Task: estimate the rev-vdW-DF2 result for loss of one O atom from adsorbed MoOI₂ to the surface, forming MoI₂* and O*, on Si-terminated Mo₅Si₃(110) (remark: the saddle has no imaginary mode on a rigid slab).
Answer: Mo–O distance in the transition state, breaking bond 2.88 Å, net Bader charge of the adsorbate at the transition state -1.15 e and ZPE difference between transition state and initial state -0.02 eV